compound, system, functional, remark, mean host–N bond length for substitutional N in the third atomic layer under a dimer row [Å], "average length of the N–host bonds in the fourth atomic layer, in the trough between dimer rows [Å]", "average length of the N–host bonds in the fourth atomic layer, directly beneath a dimer row [Å]", mean distance from nitrogen in the sixth atomic layer to its bonded host neighbours [Å]
"clean Si(001)-2×1, with its top layer of P", "neutral N atom on Si's site, 2.36 nm² cell", r2SCAN+rVV10, includes a rearrangement of the surface, 1.94, 1.84, 1.98, 1.84